crystal & symmetry & system & method & remark & result & experiment \\
\hline
In$_{3}$Sr$_{2}$ & C2/m, no. 12 & - & r2SCAN meta-GGA & - & density of states within about 0.4 eV of the Fermi level 0.673 states/eV per atom & - \\
NdNi₂Ge₂ & I4/mmm & - & r2SCAN meta-GGA & - & density of states within about 0.2 eV of the Fermi level 0.866 states/eV per atom; spin polarisation near the Fermi level -7.05 %; largest spin moment on one atom 2.822 μB & - \\
TiCo & Cmcm & - & HSE06 hybrid DFT & - & calculated band gap 0.00 eV & TiCo (Pm-3m): band gap 0 eV (a metal, no gap) \\
AlTi$_{2}$C & R3m, no. 160 & (11$\bar{2}$0) face, 9.1 Å film & HSE06 hybrid DFT & - & work function 2.93 eV & - \\
Zn$_{4}$Y$_{3}$Sr & P4/mmm, no. 123 & - & HISS & - & density of states within about 0.4 eV of the Fermi level 0.544 states/eV per atom & - \\
GaBiO$_{3}$ & P2$_{1}$/c, no. 14 & - & r2SCAN meta-GGA & - & mean electron mass 1.46 electron masses & - \\
TiAlSiN & P6$_{3}$mc, no. 186 & - & MACE-MPA-0 (machine-learned potential) & doubtful: it relaxed to a cell whose proportions differ from the given one's by over 8% & bulk modulus 153 GPa & - \\
In2GaP2As & Cm & (010) surface, 6.1 Å film & HSE03 & doubtful: it includes the strain energy of another functional's geometry & surface energy 0.68 J/m² & - \\
SrBaLi$_{2}$Sb$_{2}$ & P$\bar{3}$m1, no. 164 & (11$\bar{2}$0) face, 7.2 Å film & r2SCAN meta-GGA & - & surface energy 0.69 J/m² & - \\
CoMnGe & P$\bar{6}$2m, no. 189 & - & DFT (PBEsol) & without LO-TO splitting & top optical phonon 337 cm⁻¹ & - \\
damiaoite (In$_{2}$Pt) & - & Si substitutional on In (SiIn), 1 in 16 & r2SCAN meta-GGA & - & lattice constant a 6.368 Å; mean distance from the doped site to its 4 nearest neighbours 2.543 Å; change in volume per atom -1.664 % & - \\
NiMoO4 & Cmcm & (110) surface, 4.7 Å film & HSE06 hybrid DFT & - & electron affinity 5.18 eV & - \\
purple plague (Al$_{2}$Au) & - & Ni substitutional on Al (NiAl), 1 in 16 & DFT-LDA & - & density of states within about 0.4 eV of the Fermi level 0.378 states/eV per atom & - \\
Pt$_{4}$SSe$_{5}$Te$_{2}$ & P3m1, no. 156 & - & HSE06+D3(BJ) & - & density of states within about 0.4 eV of the Fermi level 0.222 states/eV per atom & - \\
GaCuPdIr & F$\bar{4}$3m, no. 216 & neutral missing Ga atom (VGa), 32-atom cell, from the pure elements & GAM & - & defect formation energy 4.56 eV & - \\
Cu$_{3}$Sr$_{2}$O$_{5}$ & Cmmm, no. 65 & Rb substitutional on Sr (RbSr), 1 in 8 & DFT (PBEsol) & - & density of states within about 0.4 eV of the Fermi level 0.288 states/eV per atom & - \\